DFT results

* a-InGaZnO$_4$ (6.9 OH/nm²), C atom (in C5HF6O2; bonded to O and 2 C; one of 2 alike) of reacted hexafluoroacetylacetone (enol) (split into C5HF6O2 (on Ga) and H (on O)), adsorbate coverage of 0.86 per nm²: PBEsol ΔSCF on r2SCAN+rVV10 geometries (remark: not checked against measurements; one small patch, and a learned potential made the glass; the surface is metastable, as it has a lower form; other products may be lower; less sure, as electrons probably drifted into a level that the hole pulls down) core-level C 1s binding-energy shift (relative to C bonded to O and 2 C in gaseous Hhfac, 1.23, 1.43 and 1.54 Å from its heavy neighbours) -1.99 eV
* bare Ru(0001), (ethylcyclopentadienyl)(pyrrolyl)ruthenium adsorbed on a full inhibitor layer of (dimethylamino)trimethylsilane (bound by SiMe3(NMe2) → SiC5H14N* + ½ H2; 1.9 per nm²), less one molecule per cell,, 1.57 nm² cell, gas at 10 Pa: transition-state theory on rev-vdW-DF2//r2SCAN+rVV10 (remark: not checked against measurements; with estimated vibrations) log10 of the equilibrium fractional coverage by the intact molecule, ignoring reactions (250 °C) 0.0
* reaction MgBr$_2$(g) + e⁻ → MgBr(g) + Br⁻(g): PBE0-D3(BJ)//ωB97X-D3(BJ) (remark: not checked against measurements) thermochemical threshold energy at 0 K 0.74 eV
* baddeleyite-type HfO$_2$, O-site Se, on O bonded to 3 Hf at 2.08 Å on average, magnetization 1 μB per cell at charge +1 and 0 μB per cell at charge 0: DD-r2SCAN (remark: it has rearranged away from the named sites; one charge is never the lowest (negative U); the host also self-traps holes; such values missed their lab check) vertical emission energy if radiative (hole capture at charge 0) 1.34 eV, vertical photoionization energy (hole release from charge +1) 3.68 eV
* Σ37 (610)[001] symmetric tilt grain boundary in bcc W: DFT-r2SCAN (remark: not checked against measurements) work of separation 6.07 J/m²
* amorphous oxide with a metal composition of In:Ga:Zn = 3:1:2, O atom (bonded to 2 In and 1 Zn; 3.36 Å from the defect) at interstitial H (charge -1; as H on metal; nearest metals Ga at 1.7 Å, In at 1.9 Å, Zn at 2.2 Å, Ga at 3.0 Å and In at 3.4 Å): HSE06 on r2SCAN geometries (remark: such values missed their lab check; a learned potential made the glass; the structure isn't a minimum in HSE06; usually not the lowest form at this charge) quadrupole coupling C_Q of ¹⁷O 4.55 MHz
* first transition state in the aqueous cleavage of the Si-N bond of Si(NH2)2-NH in the ring Si(NH2)2NH(SiH2NH)2 (a cluster model of silicon nitride) by HF with H3O⁺, 3 further explicit waters, etchant at 1 mol/L, its parts already together, associative path; at this point: Si-F forms: ωB97M-V/SMD//B3LYP-D4 Si-N Wiberg bond order (bond to the leaving group) 0.91, intrinsic atomic orbital charge on the central Si 1.78 e, intrinsic atomic orbital charge on the leaving N -1.17 e, Si-F Wiberg bond order (forming bond) 0.12
* interstitial H near the interface of monoclinic HfO2(001) on amorphous SiO2, 3.4 Å into the amorphous SiO2 from interface 2, bonded to 1 O at charge +1, bonded to 1 Si at charge -1, Fermi level at the VBM of monoclinic HfO2, against H2 molecules: DFT-HSE06 (remark: one site in one model; its depth differs with its charge; not checked against measurements) formation energy (charge +1) -3.11 eV
* a free-standing (101) film of 5 cation layers cut from polar orthorhombic (Pca21) Hf0.5Zr0.5O2, polar axis c, Hf and Zr in alternate planes, bare: r2SCAN+rVV10 (remark: not checked against measurements; it may have no barrier to the lower form; only metastable) polar displacement in the film's middle as a share of the bulk's (along the bulk's direction) 50 %, polar displacement of the cations relative to the anions in the film's middle (in-plane magnitude) 0.146 Å, polar displacement of the cations relative to the anions in the film's middle (toward the positive face) 0.063 Å
* gas-phase reaction HfI4 + Si(OH)(OSiH3)3 → Hf(OSi(OSiH3)3)I3 + HI, second reactant: a molecular model of a lone silanol; surface modeled: silica: PBE0-D3(BJ)//ωB97X-D3(BJ) (remark: not checked against measurements) reaction enthalpy at 298 K -30.8 kJ/mol
* the gas-phase reaction Al(N(CH3)2)(C2H5)2 → Al(N(CH3)2)(C2H5) + C2H5: r2SCAN-D4//PBE0-D3(BJ) (remark: not checked against measurements) reaction enthalpy at 298 K 289.5 kJ/mol
* amorphous oxide with a metal composition of In:Ga:Zn = 10:1:1, O atom (bonded to 2 In and 1 Ga; 3.53 Å from the defect) at interstitial H (charge -1; as a hydroxyl; nearest metals Zn at 2.5 Å, In at 2.6 Å, In at 2.6 Å, In at 3.0 Å and In at 3.3 Å): DFT-r2SCAN (remark: such values missed their lab check; a learned potential made the glass; it may ionize in a larger cell; metals trap two of the electrons, and in HSE06 such forms are almost never as stable as charge +1) quadrupole coupling C_Q of ¹⁷O 4.69 MHz, field-gradient asymmetry η 0.61
* Si(CH$_3$)$_3$/Cu(111): RPBE//rev-vdW-DF2 (remark: the same calculation in rev-vdW-DF2 missed its lab check) formation energy (against CH4(g), SiH4(g) and H2(g)) 1.42 eV
* lutetium-doped wurtzite Ga$_{0.75}$Sc$_{0.25}$N (12.5% of cation sites), no applied stress, one SQS realization with cell contents Ga$_{30}$Sc$_{12}$Lu$_6$N$_{48}$, uniformly poled (one domain): DFT-r2SCAN (remark: not checked against measurements) elastic constant C11 266 GPa, elastic constant C12 139 GPa, elastic constant C13 122 GPa, elastic constant C33 201 GPa, elastic constant C44 78 GPa
* 3C-SiC in F-43m, Al on Si's site, charge -1, no free-carrier scattering, 1e20 defects/cm³: PBEsol (partly with r2SCAN force constants) + T-matrix and Boltzmann transport (remark: the same calculation in r2SCAN missed its lab check on dopants that give free carriers; the defect's scattering is probably a little low) reduction of the lattice thermal conductivity at 300 K 14 %, added thermal resistivity at 300 K 0.34 m K/kW
* a 5-layer stack of WS2 in AbA BcB CaC AcA CaC stacking, sites lettered from the bottom, anions in capitals: rev-vdW-DF2 (remark: not checked against measurements) calculated band gap 1.06 eV